Calculated properties

Formula  System  Functional  Remark  Result
bare monoclinic HfO2(-111)  C atom (bonded to 3 H and C) of intact adsorbed BuSH, coverage 0.76 per nm²  r²SCAN on r²SCAN+rVV10 geometries  -  Bader charge of C (ground state) 0.04 e; Bader charge of C (with the core hole, counting its charge) -1.10 e; adsorbate's gain of Bader electrons with the core hole (which overstates the charge transfer) 0.08
amorphous In-Zn mixed oxide with a molar In-to-Zn ratio of 5:1  O atom (of a hydroxyl; neighbours In at 2.10 Å (which has 4 O), In at 2.29 Å (6 O), In at 2.38 Å (6 O); H at 1.002 Å; 1.0 Å from the defect) at interstitial H (charge +1; as a hydroxyl; nearest metals In at 2.5 Å, In at 2.7 Å, In at 2.8 Å, In at 2.8 Å and In at 2.9 Å), 1 eV smearing, energy calibration from the experimental ZnO peak position  r²SCAN with half a core hole  not checked against measurements; a learned potential made the glass  peak cross-section of the O K-edge absorption (1st of 2 peaks) 0.80 Mb; peak cross-section of the O K-edge absorption (2nd of 2 peaks) 1.61 Mb
gaseous SiEtF3  name: ethyltrifluorosilane  G0W0@ωB97X-D3(BJ)//ωB97X-D3(BJ)  not checked against measurements  binding energy of occupied level 14 (counted from the highest, with levels of like energy grouped) 21.5 eV; binding energy of occupied level 15 (counted from the highest, with levels of like energy grouped) 25.1 eV; binding energy of occupied level 16 (counted from the highest, with levels of like energy grouped) 37.6 eV; binding energy of occupied level 17 (counted from the highest, with levels of like energy grouped) 38.4 eV
clean Rh(111) single-crystal surface  ordered monolayer of the phosphonic acid C11H26NO3P (R-PO(OH)2 → RPO3H* + ½ H2, R = 11-aminoundecyl), Γ = 4.6 molecules nm⁻², 2/cell  rev-vdW-DF2  -  number of gauche bonds in the tails 0 per cell; mean number of bonds to the surface 2 per molecule; mean bond length from the molecule's O to the surface's Rh 2.12 Å
amorphous Ga-Zn oxide (Ga:Zn = 1:2)  Zn atom (bonded to 4 O; 3.90 Å from the defect) at an O vacancy holding two H (charge 0; as two H on metals; the missing O was bonded to 1 Ga and 3 Zn; nearest metals Ga at 1.7 Å, Zn at 2.2 Å, Zn at 2.4 Å, Zn at 2.5 Å and Zn at 3.3 Å)  HSE06 on r²SCAN geometries  such values missed their lab check; a learned potential made the glass; includes a lasting rearrangement of the glass  quadrupole coupling C_Q of ⁶⁷Zn 16.4 MHz
wurtzite AlN  N monovacancy next to an Y atom occupying an Al lattice site (V<sub>N</sub>–Y<sub>Al</sub>), charge +2, spin 1/2, about Cs symmetry, nucleus: Al with 4 N at 1.86 to 1.91 Å, 2.92 Å from the atom with the most spin, mean of 2 alike  PBEsol on HSE06 geometries  the isotropic part lacks core polarization  isotropic ²⁷Al hyperfine coupling a 10.1 MHz; axial ²⁷Al hyperfine coupling b (A∥ = a + 2b) 0.69 MHz
water-phase oxidation of Si-Si in the silicon model cluster Si(SiH<sub>3</sub>)<sub>3</sub>-SiH<sub>3</sub> by peroxyacetic acid with HF  +3 explicit H2O, [preassociated etchant] = 1 M, stepwise oxidation  r²SCAN-D4/SMD//B3LYP-D4  this method missed its lab check  Gibbs energy barrier at 25 °C (largest rise from the reactants or any minimum reached first) 97.3 kJ/mol; log10 of the Eyring rate per bond in s⁻¹ (25 °C, 1 mol/L of preassociated etchant) -4.2
α-cristobalite SiO2(101) with 4.9 single silanols per nm²  band of the O-H stretch of hydrogen-bonded OH bonded to Si (one mode per cell) at the reacting site after the step O-HfCl3* + tBuOH → O-HfCl2(OtBu)* + HCl (earlier: HfCl4 binds at O-H and loses Cl as HCl), 1.6 nm² cell  r²SCAN+rVV10  the product may have lower forms  mean length of the stretching bonds 0.985 Å; Cartesian force constant between the bond's two atoms (along the bond) 38.6 eV/Å²; hydrogen-bond length from H to O 1.75 Å